[GGA-PBEsol] K3Na6As2P in Immm, +3% biaxial (010) strain at constant perpendicular cell length: min. optical phonon freq. at Γ (imag. as negative) = 30.54 cm^-1
[HISS+SOC] AgLa2Y in P4mm: calculated energy band gap = 0.00 eV
[r2SCAN+rVV10] Pt3VSe2Te6 in P3m1: density of states within about 0.4 eV of the Fermi energy = 0.497 states/eV per atom, spin polarization ratio near the Fermi energy = 21.88 %, maximum atom-resolved spin moment = 1.752 Bohr magnetons
[GGA-PBEsol] Fr2PI4Br in I4mm: average volume per atom = 45.5 A^3/atom